DFT results

A gallium–oxygen divacancy in monoclinic InGaZnO$_4$ (IGZO) (#10) (with its cations ordered, on the O site with 2 Ga + 2 Zn neighbours at a mean 2.03 Å, net spin 1 μB at charge +2 and 2 μB at charge +1, in a metastable form at charge +1) was studied in r2SCAN (remark: one charge is never the lowest (negative U); a lower electronic state was found; one charge would lose its carrier to a band; such energies were too low in their lab check), where its vertical electron photoionization energy of the defect in charge state +1 equals 0.94 eV and its classical (Franck-Condon) emission energy for radiative hole capture at charge +1 equals 0.86 eV.
Interstitial ruthenium in monoclinic hafnia (#14) (net spin 2 μB at charge +4 and 1 μB at charge +3) was studied in HSE06 (remark: an unsure charge correction; the host also self-traps holes; such energies were too low in their lab check), where its optical ionization energy (vertical) for hole detrapping from charge +4 equals 1.91 eV.
Au on Si's site in α-quartz SiO2 (P3221) (net spin 0 μB at charge -1 and 1 μB at charge -2) was studied in HISS (remark: a lower electronic state was found; such values missed their lab check), where its vertical electron photoionization energy of the defect in charge state -2 equals 4.51 eV and its classical (Franck-Condon) emission energy for radiative hole capture at charge -2 equals 4.46 eV.
Interstitial ruthenium in alpha-aluminum oxide (#167) (net spin 2 μB at charge 0 and 1 μB at charge -1) was studied in HISS (remark: the spin is unsure; a lower electronic state was found; one charge is never the lowest (negative U); such values missed their lab check), where its vertical electron photoionization energy of the defect in charge state -1 equals 4.43 eV and its classical (Franck-Condon) emission energy for radiative hole capture at charge -1 equals 5.01 eV.
Within r2SCAN, a sulfur atom occupying a carbon lattice site in 4H-silicon carbide (#186) (on the hexagonal site of C, net spin 0 μB at charge +2 and 1 μB at charge +1) (remark: such energies were too low in their lab check) is found to have a vertical electron photoionization energy of the defect in charge state +1 of 1.13 eV and a classical (Franck-Condon) emission energy for radiative hole capture at charge +1 of 1.48 eV.
Within HSE06, a titanium atom occupying a silicon lattice site in beta-silicon nitride (net spin 1 μB at charge -1 and 2 μB at charge -2) (remark: such energies were too low in their lab check) is found to have a vertical electron photoionization energy of the defect in charge state -2 of 1.16 eV and a classical (Franck-Condon) emission energy for radiative hole capture at charge -2 of 4.60 eV.
Within r2SCAN, a complex of substitutional gold and substitutional tellurium in Si (silicon) (net spin 1 μB at charge 0 and 0 μB at charge -1) (remark: such energies were too low in their lab check) is found to have a vertical electron photoionization energy of the defect in charge state -1 of 0.17 eV and a classical (Franck-Condon) emission energy for radiative hole capture at charge -1 of 0.61 eV.
Within DD-r2SCAN, a fluorine atom occupying a nitrogen lattice site in GaN (gallium(III) nitride) (net spin 0 μB at charge +2 and 1 μB at charge +1) (remark: one charge is never the lowest (negative U); such values missed their lab check) is found to have a vertical electron photoionization energy of the defect in charge state +1 of 1.90 eV and a classical (Franck-Condon) emission energy for radiative hole capture at charge +1 of 1.79 eV.